Calculations on ScCrRh2 (P4/mmm) with r²SCAN yield a reflectance (450 nm) of 49 %, a reflectance (550 nm) of 58 %, a reflectance (633 nm) of 58 % and a reflectance (650 nm) of 58 %. Calculations on Ca2AgGe3 (Fmmm) with r²SCAN yield a reflectance (450 nm) of 47 %, a reflectance (550 nm) of 47 %, a reflectance (633 nm) of 42 % and a reflectance (650 nm) of 41 %.